SrCaGe [P-62m, No. 189] was studied in DFT-r2SCAN, where its elastic constant (C11) equals 67.7 GPa, its elastic constant (C12) equals 23.1 GPa, its elastic constant (C13) equals 18.7 GPa, its elastic constant (C33) equals 70.3 GPa and its elastic constant (C44) equals 31.2 GPa.
Within DFT-r2SCAN, LiAg<sub>2</sub>CuCl<sub>4</sub> [Pmn2<sub>1</sub>, No. 31] is found to have a mean Bader basin volume (Li) of 3.6 Å³, a mean Bader basin volume (Ag) of 23.6 Å³, a mean Bader basin volume (Cu) of 14.9 Å³ and a mean Bader basin volume (Cl) of 29.3 Å³.